{"formula": "Si₂N₂O", "case": "Si knock-on, in sinoite (c < b < a), an atom bonded to 3 N and 1 O in a 200-atom cell at 0 K, recoiling along [0.15 0.22 -1], 48° off-bond, 0.8 Å from the N atom 3.1 Å ahead, one 61.6 eV recoil event", "xc": "HSE06 on r2SCAN geometries", "remark": "not checked against measurements", "max. PE over trajectory frames (perfect lattice taken as zero) [eV]": 49.37}
{"formula": "gallium nitride GaN", "sg": "P6₃mc", "case": "Ga knock-on, wurtzite phase, recoil atom with 4 N bonds, 192-atom simulation cell, 0 K, recoil direction [-0.7 1 -0.3 0.12] at 50° to a bonded neighbour, trajectory missing the Ga atom 3.1 Å ahead by 0.8 Å, one trajectory, 35.7 eV recoil", "xc": "r2SCAN molecular dynamics", "E_pot(t = 5.66 fs) − E_pot(perfect crystal) [eV]": 2.18, "E_pot(t = 7.95 fs) − E_pot(perfect crystal) [eV]": 3.62, "E_pot(t = 11.46 fs) − E_pot(perfect crystal) [eV]": 5.59, "E_pot(t = 17.65 fs) − E_pot(perfect crystal) [eV]": 11.23, "E_pot(t = 26.18 fs) − E_pot(perfect crystal) [eV]": 15.79, "E_pot(t = 38.89 fs) − E_pot(perfect crystal) [eV]": 15.80}